{"compound": "W2S3Se", "space_group": "Imm2", "system": "neutral Se vacancy, 24-atom cell", "method": "r2SCAN+D3(BJ)", "calculated widest DOS gap near the Fermi level E_F [eV]": 0.631, "calculated E_LUMO − E_HOMO [eV]": 0.631}
{"compound": "Zn3S2Te", "space_group": "R3m", "method": "DFT-PBEsol", "calculated widest DOS gap near the Fermi level E_F [eV]": 0.290, "calculated E_LUMO − E_HOMO [eV]": 0.290}
{"compound": "MgCd3S4", "space_group": "P-4m2", "method": "DFT-r2SCAN", "calculated widest DOS gap near the Fermi level E_F [eV]": 1.997, "calculated E_LUMO − E_HOMO [eV]": 1.997}
{"compound": "MgC2", "space_group": "P42/mnm", "system": "Au substituting for Mg, 12.5% Au", "method": "DFT-HSE06", "remark": "doubtful", "calculated widest DOS gap near the Fermi level E_F [eV]": 0.983}